Task: estimate the DFT-PBEsol result for a (001) slab of Rb (about 11 Å thick, with Na for the outermost Rb).
Answer: mean distance to the nearest neighbour 4.235 Å, height between the outermost atoms 5.573 Å and distance from a replaced site to the nearest atom of the rest of the film 4.235 Å

Task: estimate the DFT (r2SCAN) result for a PdCu₂(001) slab (space group I4/mmm) (4.5 Å film).
Answer: mean distance to the nearest neighbour 2.542 Å, distance between the film's outermost nuclei 2.964 Å and shortest distance between two atoms 2.542 Å

Task: estimate the DFT-PBEsol result for the (101) surface of Co5Si (space group P4/mmm) (5.0 Å film).
Answer: mean distance to the nearest neighbour 2.289 Å, distance between the film's outermost nuclei 3.943 Å and shortest distance between two atoms 2.235 Å

Q: What does DFT-PBEsol give for an AgAsO₃(10-11) slab (space group R-3) (12.4 Å film)?
A: The mean distance to the nearest neighbour is 1.888 Å, the distance between the film's outermost nuclei is 12.16 Å and the shortest distance between two atoms is 1.676 Å.

Task: estimate the DFT-PBEsol result for a UAuSn(11-20) slab (space group P6₃/mmc) (7.5 Å film).
Answer: mean distance to the nearest neighbour 2.884 Å, distance between the film's outermost nuclei 5.237 Å and shortest distance between two atoms 2.882 Å

Q: What does DFT (r2SCAN) give for the (001) surface of GeSiO4 (space group P21/c) (4.7 Å film)?
A: The mean distance to the nearest neighbour is 1.644 Å, the distance between the film's outermost nuclei is 3.986 Å and the shortest distance between two atoms is 1.604 Å.

Q: What does DFT (r2SCAN) give for a Ta₃W₂Mo₃(010) slab (space group Immm) (4.5 Å film)?
A: The mean distance to the nearest neighbour is 2.628 Å, the distance between the film's outermost nuclei is 2.345 Å and the shortest distance between two atoms is 2.498 Å.

Task: estimate the DFT (r2SCAN) result for the (11-20) surface of LaNiCuGa (space group R3m) (8.4 Å film).
Answer: mean distance to the nearest neighbour 2.499 Å, distance between the film's outermost nuclei 6.542 Å and shortest distance between two atoms 2.367 Å

Q: What does DFT-PBEsol give for a Ti₆TaCo₅(001) slab (space group Immm) (12.6 Å film)?
A: The mean distance to the nearest neighbour is 2.485 Å, the distance between the film's outermost nuclei is 10.61 Å and the shortest distance between two atoms is 2.354 Å.

Q: What does DFT (r2SCAN) give for the (0001) surface of In2Te3 (space group R-3c) (6.7 Å film)?
A: The mean distance to the nearest neighbour is 2.800 Å, the distance between the film's outermost nuclei is 3.678 Å and the shortest distance between two atoms is 2.746 Å.

Q: What does DFT (r2SCAN) give for a Ti₂RuNiSb₂(110) slab (space group I-42d) (10.6 Å film)?
A: The mean distance to the nearest neighbour is 2.488 Å, the distance between the film's outermost nuclei is 9.025 Å and the shortest distance between two atoms is 2.341 Å.

Task: estimate the DFT (r2SCAN) result for an Ag₂Cr₂SnS₆(110) slab (space group C2/m) (10.3 Å film).
Answer: mean distance to the nearest neighbour 2.339 Å, distance between the film's outermost nuclei 9.498 Å and shortest distance between two atoms 2.242 Å

Task: estimate the DFT (r2SCAN) result for a LaScNi₂Ga₂(10-10) slab (space group P-3m1) (14.7 Å film).
Answer: mean distance to the nearest neighbour 2.513 Å, distance between the film's outermost nuclei 12.76 Å and shortest distance between two atoms 2.291 Å

Q: What does DFT (r2SCAN) give for the (101) surface of Sr4Zn (space group I4/m) (3.7 Å film)?
A: The mean distance to the nearest neighbour is 3.156 Å, the distance between the film's outermost nuclei is 3.009 Å and the shortest distance between two atoms is 3.090 Å.

Task: estimate the DFT-PBEsol result for the (100) surface of ScFeSi (space group I4/mmm) (3.8 Å film).
Answer: mean distance to the nearest neighbour 2.386 Å, distance between the film's outermost nuclei 2.611 Å and shortest distance between two atoms 2.340 Å

Q: What does DFT (r2SCAN) give for the (010) surface of InGaAl2P2Sb2 (space group Cm) (6.2 Å film)?
A: The mean distance to the nearest neighbour is 2.458 Å, the distance between the film's outermost nuclei is 5.039 Å and the shortest distance between two atoms is 2.315 Å.

Task: estimate the DFT (r2SCAN) result for a CuGe(11-20) slab (space group P6₃/mmc) (11.3 Å film).
Answer: mean distance to the nearest neighbour 2.452 Å, distance between the film's outermost nuclei 9.325 Å and shortest distance between two atoms 2.420 Å

Task: estimate the DFT-PBEsol result for a UFe₂Si₂(100) slab (space group I4/mmm) (3.9 Å film).
Answer: mean distance to the nearest neighbour 2.143 Å, distance between the film's outermost nuclei 3.091 Å and shortest distance between two atoms 2.064 Å

Q: What does DFT-PBEsol give for a (11-20) slab of In₄P₃As (about 10 Å thick ({110} on the underlying cubic axes), with N for the outermost As)?
A: The mean distance to the nearest neighbour is 2.465 Å, the height between the outermost atoms is 8.736 Å and the distance from a replaced site to the nearest atom of the rest of the film is 2.090 Å.

Task: estimate the hybrid DFT (HSE06) result for a MgZnS₂(010) slab (space group Pnma) (3.7 Å film).
Answer: mean distance to the nearest neighbour 2.278 Å and shortest distance between two atoms 2.253 Å

Q: What does DFT (r2SCAN) give for a Sc₃Rh(010) slab (space group Pnma) (12.6 Å film)?
A: The mean distance to the nearest neighbour is 2.596 Å, the distance between the film's outermost nuclei is 11.49 Å and the shortest distance between two atoms is 2.534 Å.

Task: estimate the DFT-PBEsol result for a (110) slab of V₃W₆Cr₂ (about 8 Å thick (on the ordered crystal's own axes), with Mo for the outermost Cr).
Answer: mean distance to the nearest neighbour 2.539 Å, height between the outermost atoms 7.726 Å and distance from a replaced site to the nearest atom of the rest of the film 2.512 Å

Q: What does DFT (r2SCAN) give for a CaGe₃(100) slab (space group I4/mmm) (7.6 Å film)?
A: The mean distance to the nearest neighbour is 2.663 Å, the distance between the film's outermost nuclei is 6.725 Å and the shortest distance between two atoms is 2.493 Å.

Task: estimate the DFT (r2SCAN) result for the (110) surface of CsCl-type LaAg (space group Pm-3m) (8.0 Å film).
Answer: mean distance to the nearest neighbour 3.212 Å, distance between the film's outermost nuclei 5.370 Å and shortest distance between two atoms 3.130 Å